crystal	case	theory	remark	energy of the transition state with respect to the separated reactants [eV]	activation energy from the adsorbed state [eV]
amorphous SiO2 with 4.1 OH per nm²	reaction O-[C3H9Si]* + RuCp2 → O-Ru(C5H5)* + [C3H9Si]C5H5 (RuCp2 = bis(cyclopentadienyl)ruthenium) at a full inhibitor layer of (dimethylamino)trimethylsilane (bound by SiMe3(NMe2) + H* → SiC3H9* + C2H7N; 2.8 per nm²), 1.45 nm² cell	ωB97M-V//r2SCAN+rVV10	not checked against measurements; a higher saddle may lie on the way; one patch of a glass that a learned potential made; the slab has a lower form	3.60	4.24